Simulation summary

crystal, symmetry, system, theory, result
orthorhombic NiCu5Al6, Cmmm, "neutral copper-site vacancy (V_Cu) (site 2 of 3), supercell of 36 atoms", DFT (r2SCAN), electronic density of states near the Fermi level (within about 0.4 eV) 0.206 states/eV per atom
cubic AgAl, Fd-3m, -, rMS-RPBEl, electronic density of states near the Fermi level (within about 0.4 eV) 0.345 states/eV per atom
tetragonal La2ScGe2, P4/mbm, "neutral interstitial lanthanum (La_i), supercell of 30 atoms", DFT (r2SCAN), electronic density of states near the Fermi level (within about 0.4 eV) 0.823 states/eV per atom
orthorhombic Nb3MoN4, Amm2, "carbon on the nitrogen site (C_N) (next to 1 Mo and 5 Nb), 12.5% C substitution", SOGGA, electronic density of states near the Fermi level (within about 0.4 eV) 0.156 states/eV per atom
tetragonal Si2C, I-4m2, "neutral silicon-site vacancy (V_Si) (next to 2 C), supercell of 54 atoms", DFT-PBEsol, electronic density of states near the Fermi level (within about 0.4 eV) 0.156 states/eV per atom
CsCl-type PdCu, -, "titanium on the copper site (Ti_Cu), 1 out of 16", DFT-PBEsol, electronic density of states near the Fermi level (within about 0.4 eV) 0.571 states/eV per atom
cubic VPt3, Pm-3m, "magnesium on the platinum site (Mg_Pt), 4.17% Mg substitution", DFT-PBEsol, electronic density of states near the Fermi level (within about 0.4 eV) 0.963 states/eV per atom; spin polarization around the Fermi energy 71.81 %; maximum local spin moment 1.521 μ_B
orthorhombic Ta5Ga2Si, Fmmm, "neutral silicon-site vacancy (V_Si), supercell of 32 atoms", BEEF-vdW, electronic density of states near the Fermi level (within about 0.4 eV) 0.555 states/eV per atom